{"compound": "perovskite BaTiO3 with 4 Ca for Ba in 8 formula units", "system": "one quasi-random cell, stress-free, space group Pmm2, pseudocubic axes a ≤ b ≤ c", "method": "LDA", "remark": "not checked against measurements", "lattice parameter a [Å]": 3.834, "length of lattice vector b [Å]": 3.847, "c lattice parameter [Å]": 3.967, "volume per formula unit [Å³]": 58.52}
{"compound": "gas-phase negative ion formation via e⁻ + CClI → CI + Cl⁻", "method": "r²SCAN-D4//ωB97X-D3(BJ)", "remark": "not checked against measurements", "0 K thermochemical limit for the reaction [eV]": -0.13}
{"compound": "α-cristobalite SiO2(101) with 4.9 Q³ silanols/nm²", "system": "O atom (in a molecule with no bond to the surface; bonded to C and Si; accepting an H bond from O; one of 4 alike) of intact adsorbed Si(OEt)4, coverage 0.61 per nm²", "method": "PBEsol ΔSCF on r²SCAN+rVV10 geometries", "remark": "its lab check passed, but had no case like this", "oxygen 1s ionisation energy referred to the adsorbate-free surface's vacuum level after calibration against a single measured line [eV]": 538.38, "O 1s relative binding energy (substrate line set to zero) [eV]": 0.44}
{"compound": "the gas-phase ion-pair formation e⁻ + tBuI → CH3CICH3⁺ + CH3⁻ + e⁻", "system": "parent molecule: tert-butyl iodide", "method": "ωB97M-V//ωB97X-D3(BJ)", "remark": "not checked against measurements", "0 K thermochemical limit for the reaction [eV]": 10.73}
{"compound": "gaseous OsCp", "system": "name: (cyclopentadienyl)osmium", "method": "ωB97X-D3(BJ)", "remark": "a structure keeps a stray imaginary mode", "vibrational zero-point energy [eV]": 2.261}
{"compound": "Ag in place of one Cu atom in the top plane of the Cu(100) surface", "method": "BEEF-vdW on rescaled rev-vdW-DF2 geometries", "remark": "the same calculation in rev-vdW-DF2 missed its lab check on pure metals", "substitution energy E_sub (Ag on the Cu site, elemental solid reference states) [eV]": -0.13, "E_segr from a like site at 5.4 Å depth to this site (negative if exothermic) [eV]": -0.56}
{"compound": "BN", "space_group": "F-43m", "system": "vacancy Frank partial, Burgers vector 1/3⟨111⟩, line along ⟨110⟩, fault plane (111), lowest core structure found, dipole array with cores 12 Å apart", "method": "HSE06 on r²SCAN geometries", "remark": "this method missed its lab check; the cell has little or no gap, so it may not be converged; bands overlap or are partly filled", "highest occupied level relative to the bulk VBM, over both cores (bulk band gap 5.79 eV) [eV]": 1.27, "lowest unoccupied level relative to the bulk VBM (over both cores, bulk band gap 5.79 eV) [eV]": 1.69}
{"compound": "Ga2O3 in the amorphous phase", "system": "Ga atom (neighbours O at 1.85, 1.86, 1.88 and 1.90 Å; nearest metal Ga at 2.85 Å; 1.86 Å from the defect) at an O vacancy (charge +1; the missing O was bonded to 3 Ga; nearest metals Ga at 1.7 Å, Ga at 1.9 Å, Ga at 2.0 Å, Ga at 3.1 Å and Ga at 3.4 Å)", "method": "HSE06 on r²SCAN geometries", "remark": "a learned potential made the glass; this form is never the stable one in HSE06", "s-orbital spin population in the atom's PAW sphere [electrons]": 0.012, "p spin population ρp inside the atom's PAW sphere [electrons]": 0.011, "spin-up minus spin-down d occupation in the atom's PAW sphere [electrons]": 0.008}
{"compound": "cleavage of adsorbed TiI4 into adsorbed TiI3 and one I adatom on the Si-terminated (021) face of TiSi2 in the C49 structure (lattice constants ordered a < c < b)", "method": "optB88-vdW//rev-vdW-DF2", "remark": "this method puts whole depositions too far uphill; the surface itself rearranges", "ΔE of reaction with adsorbates at infinite separation [eV]": -0.51}
{"compound": "boron at the coincidence-lattice interface between Rh(111) and the N-terminated (000-1) face of wurtzite-structure AlN", "system": "one solute atom per 0.75 nm², matched at 4:3 surface cells, rotated by 30°, AlN strained by -0.1% and -0.1%", "method": "RPBE", "remark": "not checked against measurements; an idealized interface, with no sites tried inside the AlN", "energy change on moving the solute from an interstitial site in bulk Rh to the most stable segregation site [eV]": -0.36}
{"compound": "non-crystalline TiO2 with 4.1 surface OH groups per square nanometer", "system": "reaction [C5H7O2]* + Ru(tmm)(CO)3 → [C5H7O2]Ru(tmm)(CO)2* + CO (Ru(tmm)(CO)3 = tricarbonyl(trimethylenemethane)ruthenium) at a full inhibitor layer of acetylacetone (enol) (bound by Hacac + OH* → C5H7O2* + H2O; 2.0 per nm²), 1.46 nm² cell, gas at 10 Pa", "method": "transition-state theory on r²SCAN+rVV10", "remark": "not checked against measurements; one patch of a glass that a learned potential made; with estimated vibrations", "log10 of the net turnover frequency in s⁻¹ at 150 °C, neglecting competing reactions": -14.1, "log10 of the net turnover frequency in s⁻¹ at 250 °C, neglecting competing reactions": -11.6, "log10 of the net turnover frequency in s⁻¹ at 350 °C, neglecting competing reactions": -9.9}
{"compound": "CH3F(ads) → CH3(ads) + F(ads) on NiAl(110) with mixed Al/Ni termination", "method": "optB88-vdW//rev-vdW-DF2", "remark": "not checked against measurements", "ΔE of reaction with adsorbates at infinite separation [eV]": -1.08}
{"compound": "rock-salt MgO with 1 Ca for Mg in 16 formula units", "system": "stress-free", "method": "LDA", "remark": "not checked against measurements", "energy relative to 0.937 rock-salt MgO + 0.063 rock-salt CaO [meV per formula unit]": 54.6}
{"compound": "amorphous Al2O3 with 7.2 OH per nm²", "system": "reaction O-H* + WF6 → O-WF5* + HF at a full inhibitor layer of acetic acid (bound by AcOH + OH* → C2H3O2* + H2O; 5.4 per nm²), 1.11 nm² cell", "method": "r²SCAN+rVV10", "remark": "an unconfirmed saddle; one patch of a glass that a learned potential made; the reference layer relaxed to a lower form; the slab has a lower form", "d(H–F) of the reacting pair at the TS [Å]": 1.10, "d(W–O) of the reacting pair at the TS [Å]": 1.92, "d(O–H) of the reacting pair at the TS [Å]": 1.31, "d(W–F) of the reacting pair at the TS [Å]": 2.16}
{"compound": "breakup of the free negative ion InBr3(C2H4)⁻ into InBr2(C2H4) and Br⁻ fragments", "method": "ωB97M-V//ωB97X-D3(BJ)", "remark": "not checked against measurements", "dissociation energy (T = 0 K) [eV]": 2.02}
{"compound": "diamond cubic Si", "space_group": "Fd-3m", "system": "interstitial Ru, charge 0, spin 1, about Td symmetry, nucleus: Ru with 10 Si at 2.43 to 2.74 Å, part of the defect and with the most spin", "method": "PBEsol on HSE06 geometries", "site spin magnetisation (Voronoi-cell integration) [electrons]": 0.707}
{"compound": "3-layer stack of H-MoTe2 in AbA BcB CbC stacking", "system": "sites lettered from the bottom, anions in capitals", "method": "rev-vdW-DF2 with spin-orbit coupling", "remark": "not checked against measurements", "average electrostatic potential at the atoms of layer 2 relative to those of layer 1 (layers numbered from the bottom) [mV]": -47.3, "average electrostatic potential at the atoms of layer 3 relative to those of layer 2 (layers numbered from the bottom) [mV]": -10.2}
{"compound": "Si substituting Co at the coincidence heterointerface of B20-structure CoSi(001) with O-terminated α-quartz SiO2(0001)", "system": "one antisite atom per 1.54 nm², matched at 8:7 surface cells, rotated by 0°, SiO2 strained by 2.9% and 1.8%", "method": "PBEsol", "remark": "the same calculation in r2SCAN missed its lab check; an idealized interface, with no sites tried inside the SiO2; the partner has distorted; the host has moments that may be an artifact; the interface was relaxed in a higher electronic state; the conductor would break within itself first; the fracture surfaces are metastable; the bare oxygen-rich face may have a lower form", "Rice–Wang cohesion change ΔW_sep per antisite atom on the CoSi fracture surface (negative means embrittling, positive means strengthening) [eV]": 0.00}
{"compound": "polar orthorhombic (Pca21) Hf0.5Zr0.5O2", "system": "(111) film at 0% biaxial strain, one quasi-random Hf16Zr16O64 cell, lowest unconstrained path found for polarization reversal in 32 formula units", "method": "r²SCAN", "remark": "not checked against measurements", "energy barrier for polarization reversal [meV per formula unit]": 62.1}
{"compound": "SiO2 on (001) silicon (model 2)", "system": "regular Si-Si bond with added H and OH (charge 0; 0.6 Å into the Si from the interface; nearest its centre are Si at 0.7 Å, O at 1.3 Å and O at 1.4 Å) in a stack", "method": "PBEsol on HSE06 geometries", "remark": "atoms' shifts narrowly missed their lab check; one small model of the interface", "defect-induced chemical shift of the silicon 2p binding energy (initial state, one atom, higher-valued of 2 environments at 4.1 Å from the defect centre) [eV]": 0.26, "defect-induced O 1s BE shift in the initial-state approximation (one atom, 4.2 Å from the defect center) [eV]": 0.05, "defect-induced O 1s BE shift in the initial-state approximation (one atom, 4.4 Å from the defect center) [eV]": -0.23, "defect-induced initial-state Si 2p binding-energy shift averaged over 2 atoms 4.7 Å from the defect center (lower-valued of 2 site types at that distance) [eV]": -0.13, "defect-induced chemical shift of the silicon 2p binding energy (initial state, one atom, higher-valued of 2 environments at 4.7 Å from the defect centre) [eV]": 0.20, "defect-induced O 1s BE shift in the initial-state approximation (one atom, 4.8 Å from the defect center) [eV]": -0.07}
{"compound": "clean (110) facet of Mo", "system": "reaction SiH2(NEt2)2 → SiH(NEt2)2* + H* (SiH2(NEt2)2 = bis(diethylamino)silane) at a full inhibitor layer of aniline (bound by aniline → C6H6N* + ½ H2; 2.6 per nm²), less one molecule per cell,, 1.54 nm² cell", "method": "rev-vdW-DF2//r²SCAN+rVV10", "remark": "not checked against measurements", "transition-state level, with the zero of energy at the separated reactants [eV]": -2.38, "Ea from the adsorbed state [eV]": 0.19, "reaction energy to the adsorbed products, relative to the separated reactants [eV]": -2.65}
{"compound": "amorphous phosphosilicate with a 1:8 phosphorus-to-silicon atom ratio (represented by Si32P4O74)", "system": "reaction Si-O + HCl → Si-Cl + H-O of one molecule with one Si-O bond, at one 1.62 Å bond picked as typical, with the attacked Si bonded to 4 O, and the leaving O to 2 Si at an angle of 141° to the bond", "method": "transition-state theory on r²SCAN+rVV10", "remark": "not checked against measurements; the glass is a bond-switching model; other bonds change too; may be several orders of magnitude too high; the highest of 2 saddles; rough, as the saddle's unstable mode wasn't resolved; no tunnelling or back reaction", "base-10 logarithm of the unimolecular rate constant in s⁻¹ for reaction of the pre-reactive complex at 25 °C": -12.2, "log10 per-bond rate (s⁻¹, equilibrated with 1 bar of gas, 25 °C)": -22.2}
{"compound": "CuAu-ordered GaAlAs2", "space_group": "P-4m2", "system": "Na-on-Ga substitution (Na(Ga)), an ordered alloy", "method": "DD-RSH-CAM", "shortest Na–As bond length, q = 0 [Å]": 2.68, "magnitude of the Na displacement from its lattice site for defect charge 0 [Å]": 0.32, "shortest Na–As bond length, q = -1 [Å]": 2.65, "magnitude of the Na displacement from its lattice site for defect charge -1 [Å]": 0.20}
{"compound": "non-crystalline HfO2 with 6.7 surface OH groups per square nanometer", "system": "reaction C4H10O3P* + H* → C4H10 + HO3P* at a full inhibitor layer of butylphosphonic acid (bound by BuPO3H2 + OH* → PC4H10O3* + H2O; 3.3 per nm²), 1.19 nm² cell", "method": "transition-state theory on optB88-vdW//r²SCAN+rVV10", "remark": "r2SCAN+rVV10 missed its lab check on layers' densities and losses; one patch of a glass that a learned potential made; other bonds change too; with estimated vibrations", "decadic logarithm of the rate constant for the forward step in s⁻¹ at 250 °C": -17.6}
{"compound": "a-InGaZnO (In:Ga:Zn = 1:3:6)", "system": "O atom (bonded to 1 Ga and 3 Zn; 3.18 Å from the defect) at an O vacancy (charge +2; the missing O was bonded to 1 Ga and 2 Zn; nearest metals Zn at 1.9 Å, Ga at 2.4 Å, Zn at 2.5 Å, Ga at 2.8 Å and Zn at 3.6 Å)", "method": "r²SCAN", "remark": "not checked against measurements; a learned potential made the glass; without the cell's charged background, about 0.2 eV higher per unit of positive charge; with the core hole its sign may differ", "O 1s BE shift (initial state only) vs. mean O BE of the defect-free film [eV]": 0.33, "initial-state chemical shift of the O 1s XPS binding energy from the same atom's defect-free value [eV]": 0.04}
{"compound": "beta-WB", "space_group": "Cmcm", "system": "axes c < a < b", "method": "r²SCAN", "lattice parameter a [Å]": 3.161, "length of lattice vector b [Å]": 8.458, "c lattice constant [Å]": 3.095, "experiment": "a = 3.19 Å (oC8, on the paper's own axes)"}
{"compound": "individual Rh adatom on top of the second pseudomorphic Rh layer on Ru(0001)", "method": "r²SCAN+rVV10", "remark": "not checked against measurements; the program warned about an electronic state; functionals disagree on its spin; the slab's magnetism may be an artefact; the added element's arrangement is assumed", "lowest hopping diffusion barrier [eV]": 0.183}
{"compound": "Mg and Ti co-doped wurtzite AlN (16.7% and 16.7% of cation sites, respectively)", "system": "(0001) film at -2% biaxial strain, one quasi-random Al32Mg8Ti8N48 cell", "method": "LDA", "remark": "not checked against measurements", "√(C33^D/ρ) [km/s]": 9.72}
{"compound": "zinc-blende SiC", "system": "Ba-on-Si substitution (Ba(Si)), charge +2, 4 unpaired electrons, no free-carrier scattering, 1e20 defects/cm³, 300 K, relaxation-time approximation", "method": "PBEsol (partly with r²SCAN force constants) + T-matrix and Boltzmann transport", "remark": "the same calculation in r2SCAN missed its lab check on dopants that give free carriers; the defect's scattering is probably a little low; leaves out scattering by the defect's spin or reorientation; may not be converged in the phonon mesh", "vibrational frequency below which modes carry 50% of the phonon heat flux [THz]": 5.3, "Λph at 50% cumulative κph [nm]": 130}
{"compound": "gas-phase dissociation Mo(iPrCp)H⁻ → Mo(iPrCp)⁻ + H", "method": "ωB97M-V//ωB97X-D3(BJ)", "remark": "not checked against measurements; a ground state's spin is unsure", "dissociation energy (T = 0 K) [eV]": 3.06}
{"compound": "pristine monoclinic ZrO2(-111) slab after adding 0.8 HBr per nm² as adsorbate", "system": "1.33 nm² cell", "method": "r²SCAN+rVV10", "remark": "from a provisional projection", "⟨ICOHP⟩ of intact O–Zr back bonds, before modification, surface O sites taking up 1 added H [eV]": -6.47, "post-modification mean ICOHP of surviving back bonds to Zr at surface O bonded to 1 added H [eV]": -3.90}
{"compound": "reactant complex of the gas-phase reaction Si(CH3)3(NHSi(CH3)3) + SiH3OH → Si(CH3)3(OSiH3) + Si(CH3)3(NH2)", "system": "singlet; second reactant: a molecular model of a lone silanol, in its smallest model; surface modeled: silica", "method": "ωB97M-V//ωB97X-D3(BJ)", "remark": "not checked against measurements", "enthalpy relative to the separated reactants at 298 K [kJ/mol]": -28.6}